compound; symmetry; method; E_form [eV/atom]
ScRhZn2; I4/mmm; LDA; -0.6